Calculated properties

pristine tungsten (110) substrate, surface W atom (bonded to H and 10 W, and to C and Hf of the adsorbate; 0.1 Å above the adsorbate-free surface's top heavy atom) beside reacted HfCp2Cl2 (split into C10H9ClHf (on W), H (on W) and Cl (on W)), areal coverage of 0.88 per square nanometer by r2SCAN ΔSCF on r2SCAN+rVV10 geometries (remark: its lab check passed, but had no case like this; other products may be lower) => W 4f7/2 BE (vs. EF, one-point calibration to experiment) 31.27 eV, tungsten 4f7/2 core-electron binding energy shift (ΔCEBE) from the same level in the substrate -0.12 eV, W 4f7/2 core-level shift excluding final-state screening, relative to the same line of the substrate -0.08 eV, final-state contribution to the W 4f7/2 core-level shift relative to the substrate peak -0.04 eV